When a single N-for-O substitution in a low-density model of amorphous InGaZnO4 at 5.53 g/cm³ (Fermi level at the conduction band edge, reference states ½N2 and ½O2, oxygen site with original nearest neighbors Zn (1.96 Å) and In (2.05, 2.07 Å)) is calculated with r2SCAN meta-GGA (remark: a learned potential made the glass; not checked against measurements, and a related check on crystals missed; a single hole may be bound too weakly; one site in one model), the charged-state formation energy (q = 0) is 4.37 eV. We ran RPBE//rev-vdW-DF2 on SiBr/C49-TiSi2(021) (Si-terminated, a < c < b) (remark: the same calculation in rev-vdW-DF2 missed its lab check) and found that its ΔE_form with SiH4, HBr and H2 gases as the energy reference is -1.14 eV. When SiH2 adsorbed on Si-terminated HfSi(210) (axes b < c < a) is calculated with RPBE//rev-vdW-DF2 (remark: the same calculation in rev-vdW-DF2 missed its lab check), the ΔE_f [SiH4(g)/H2(g) reference] is -0.29 eV. When cyclo[C(CH2CH3)CH2CH2CH2CH2] adsorbed on Ni/Si-terminated NiSi(111) is calculated with r²SCAN+rVV10//rev-vdW-DF2 (remark: the same calculation in rev-vdW-DF2 missed its lab check), the ΔE_f [CH4(g)/H2(g) reference] is 4.57 eV. We ran r2SCAN meta-GGA on interstitial C near the interface of SiO2 with the polar 4H-SiC faces, (0001) and (000-1) (4.5 Å into the amorphous SiO2 from interface 2, the C face, (000-1), of 4H-SiC against SiO2, bonded to 1 O + 1 Si at charge +2, bonded to 1 O + 2 Si at charge -2, Fermi level at the VBM of 4H-SiC, against graphite) (remark: one site in one model; includes a wider rearrangement of the stack; not checked against measurements) and found that its ΔH_f (q = +1) is 4.15 eV and its ΔH_f (q = 0) is 4.35 eV. We ran optB88-vdW//rev-vdW-DF2 on Al(CH3)3F on Ru(0001) (remark: the same calculation in rev-vdW-DF2 missed its lab check; a bond is so stretched that an adsorbate may be little more than its pieces; a pose with a barely broken bond is lower; some starts fell apart, so it may be short-lived) and found that its E_f (vs. Al(s), CH4(g), HF(g), H2(g)) is -1.78 eV. We ran rev-vdW-DF2 on Mo(CH3NCH2)* on Si-terminated Mo5Si3(110) (remark: this method missed its lab check) and found that its E_f (vs. Mo(s), CH4(g), NH3(g), H2(g)) is 2.41 eV. When oxygen vacancy near the a-HfO2/a-In3GaZn2O8 interface (at a depth of 1.7 Å in amorphous In3GaZn2O8 from interface 1, with 1 Ga, 2 In and 1 Zn nearest neighbors, E_F = E_VBM of a-In3GaZn2O8, relative to molecular O2) is calculated with HSE06 hybrid DFT (remark: one site in one model; not checked against measurements), the ΔH_f (q = +1) is 2.57 eV and the ΔH_f (q = 0) is 4.00 eV. When CH3CNCH2 on the Co/Si-terminated (110) surface of CoSi2 is calculated with r²SCAN+rVV10//rev-vdW-DF2 (remark: the same calculation in rev-vdW-DF2 missed its lab check), the ΔE_form with CH4, NH3 and H2 gases as the energy reference is 2.88 eV. We ran optB88-vdW//rev-vdW-DF2 on MoN(PF3)/β-Mo2N(001) (mixed Mo/N termination) (remark: the same calculation in rev-vdW-DF2 missed its lab check) and found that its formation energy with Mo(s), HF(g), PH3(g), NH3(g) and H2(g) as reference species is -1.88 eV. We ran rev-vdW-DF2 on CH3CHI adsorbed on Cu(111) (remark: this method missed its lab check) and found that its ΔE_form with CH4, HI and H2 gases as the energy reference is 1.45 eV. We ran HSE06 hybrid DFT on chlorine interstitial (Cl_i) in amorphous In-Ga oxide with In:Ga = 1:1 (site that at charge -1 holds Cl as chloride bridging three In cations at 2.59, 2.60 and 2.78 Å, Fermi energy at the conduction band bottom, half of one Cl2 molecule as reference) (remark: a learned potential made the glass; not checked against measurements; one site in one model) and found that its charged-state formation energy (q = -1) is -0.55 eV. We ran optB88-vdW//rev-vdW-DF2 on CH3NCH on the Si/Ti-terminated (0001) surface of Ti5Si3 (remark: the same calculation in rev-vdW-DF2 missed its lab check; the program warned about an electronic state) and found that its ΔE_form with CH4, NH3 and H2 gases as the energy reference is 0.06 eV. We ran DD-PBE0 on a substitutional fluorine impurity (F_O) in an amorphous oxide of Ga and Zn in the atomic ratio 2:1 (O site originally coordinated by two Ga (1.82, 1.84 Å) and one Zn (1.95 Å), Fermi level at the CBM, referenced to ½F2 and ½O2) (remark: a learned potential made the glass; not checked against measurements; one site in one model; includes a lasting rearrangement of the glass) and found that its charged-state formation energy (q = +1) is 0.26 eV and its charged-state formation energy (q = -1) is 0.00 eV. When O interstitial in amorphous In-Ga-Zn-O (In:Ga:Zn = 2:1:1) (at a site where it rests at charge 0 as a peroxide ion, with O bonded to In at 2.25 Å, In at 2.34 Å, and O bonded to In at 2.23 Å, In at 2.29 Å, In at 2.30 Å, Fermi level at the conduction band minimum, against ½O2) is calculated with HISS (remark: a learned potential made the glass; not checked against measurements, and a related check on crystals missed; one site in one model), the charged-state formation energy (q = 0) is 0.74 eV and the charged-state formation energy (q = -2) is -1.53 eV. We ran RPBE//rev-vdW-DF2 on CH3C on Mo(111) (remark: the same calculation in rev-vdW-DF2 missed its lab check) and found that its ΔE_f [CH4(g)/H2(g) reference] is 1.92 eV. We ran r²SCAN+rVV10//rev-vdW-DF2 on CH2NC(CH3)NC on Co(0001) (remark: the same calculation in rev-vdW-DF2 missed its lab check) and found that its ΔE_form with CH4, NH3 and H2 gases as the energy reference is 5.64 eV. We ran HSE06 (relaxed in HSE06) on a substitutional fluorine impurity (F_O) in an amorphous oxide of In and Ga in the atomic ratio 3:1 (site: O, original coordination: 2 Ga (1.84, 1.98 Å) + 2 In (2.24, 2.43 Å), Fermi level: CBM, reference states: ½F2 and ½O2) (remark: a learned potential made the glass; not checked against measurements; one site in one model) and found that its charged-state formation energy (q = +1) is -0.95 eV and its charged-state formation energy (q = -1) is 1.72 eV. When CHCHC adsorbed on Si-terminated t-WSi2(112) is calculated with r²SCAN+rVV10//rev-vdW-DF2 (remark: the same calculation in rev-vdW-DF2 missed its lab check), the ΔE_f [CH4(g)/H2(g) reference] is 3.47 eV. We ran rev-vdW-DF2 on SiCl adsorbed on Sc/Si-terminated ScSi(010) (axes c < a < b) (remark: this method missed its lab check; a bond is so stretched that an adsorbate may be little more than its pieces) and found that its ΔE_form with SiH4, HCl and H2 gases as the energy reference is -2.02 eV. We ran r²SCAN+rVV10//rev-vdW-DF2 on SiH2N(C(CH3)(NCH3))(CH3) adsorbed on Ru/Si-terminated CsCl-type RuSi(110) (remark: the same calculation in rev-vdW-DF2 missed its lab check) and found that its formation energy (gas-phase reference states: CH4, NH3, SiH4, H2) is 2.47 eV. We ran RPBE//rev-vdW-DF2 on Ta(CH3C(CH2)CH3)Br4 adsorbed on a (110)-oriented, aluminum-terminated Al3Ta substrate (remark: the same calculation in rev-vdW-DF2 missed its lab check) and found that its E_f (vs. Ta(s), HBr(g), CH4(g), H2(g)) is 0.71 eV. When V_O in amorphous In-Zn-O (In:Zn = 1:1 at. ratio) (O site with 2 In + 2 Zn neighbours, averaged over 6 sites, E_F = CBM, ½O2 reference) is calculated with HSE06 hybrid DFT (remark: a learned potential made the glass; not checked against measurements), the charged-state formation energy (q = +2) is 2.46 eV. We ran r2SCAN meta-GGA on chlorine incorporated in place of oxygen in an amorphous oxide of In, Ga and Zn in the atomic ratio 2:2:1 (O site originally coordinated by two Ga (1.82, 1.86 Å) and one Zn (1.95 Å), Fermi level at the CBM, referenced to ½Cl2 and ½O2) (remark: a learned potential made the glass; not checked against measurements; one site in one model) and found that its charged-state formation energy (q = +1) is 1.81 eV. When oxygen interstitial (O_i) in amorphous In-Zn oxide with In:Zn = 1:3 (at a site where it rests at charge 0 as a peroxide ion, with O bonded to Zn at 1.98 Å, In at 2.13 Å, and O bonded to Zn at 1.95 Å, Zn at 2.16 Å, Zn at 2.19 Å, Fermi level at the conduction band minimum, against ½O2) is calculated with HSE06 (relaxed in HSE06) (remark: a learned potential made the glass; not checked against measurements, and a related check on crystals missed; one site in one model), the charged-state formation energy (q = 0) is 0.91 eV, the charged-state formation energy (q = -1) is 0.26 eV and the charged-state formation energy (q = -2) is -0.65 eV. When an O vacancy holding one H in amorphous In-Ga-Zn oxide (In:Ga:Zn = 2:1:2) (mean over sites, Fermi level at the conduction band minimum, against ½O2 and ½H2) is calculated with DD-PBE0 (remark: a learned potential made the glass; not checked against measurements; some of its traps are shallow in r2SCAN, and may ionise in a larger cell), the charged-state formation energy (q = -1) is 4.26 eV. We ran r²SCAN+rVV10//rev-vdW-DF2 on SiF adsorbed on Rh(111) (remark: the same calculation in rev-vdW-DF2 missed its lab check; the slab's lower magnetic state isn't used) and found that its ΔE_form with HF, SiH4 and H2 gases as the energy reference is -3.36 eV. When an O vacancy occupied by two H in amorphous Ga-Zn oxide with Ga:Zn = 1:1 (site average, E_F at the conduction-band edge, referenced to ½O2 and ½H2) is calculated with HISS (remark: a learned potential made the glass; not checked against measurements), the charged-state formation energy (q = +2) is 5.07 eV and the charged-state formation energy (q = 0) is 4.27 eV. We ran HISS on oxygen interstitial (O_i) in amorphous In-Zn oxide with In:Zn = 5:1 (at a site where it rests at charge 0 as a peroxide ion, with O bonded to In at 2.31 Å, In at 2.36 Å, In at 2.42 Å, and O bonded to Zn at 2.06 Å, In at 2.20 Å, In at 2.39 Å, Fermi level at the conduction band minimum, against ½O2) (remark: a learned potential made the glass; not checked against measurements, and a related check on crystals missed; a single hole may be bound too weakly; one site in one model; a lower form of another sort isn't counted) and found that its charged-state formation energy (q = -1) is 0.27 eV. When cyclo[C(CHC)CCHCHCH] adsorbed on Ir(111) is calculated with RPBE//rev-vdW-DF2 (remark: the same calculation in rev-vdW-DF2 missed its lab check), the ΔE_f [CH4(g)/H2(g) reference] is 9.74 eV. We ran r2SCAN meta-GGA on fluorine incorporated in place of oxygen in an amorphous oxide of In, Ga and Zn in the atomic ratio 1:4:1 (O site originally coordinated by two Ga (1.82, 1.83 Å) and one Zn (2.02 Å), Fermi level at the CBM, referenced to ½F2 and ½O2) (remark: a learned potential made the glass; not checked against measurements; one site in one model; the ion has left its site, so it's more like an interstitial near a neutral vacancy) and found that its charged-state formation energy (q = -1) is 0.66 eV. We ran rev-vdW-DF2 on Al(C2H5)2 on the Al/Rh-terminated (110) surface of RhAl (remark: this method missed its lab check) and found that its reaction energy of formation from solid aluminum, gaseous CH4 and gaseous H2 is 1.27 eV.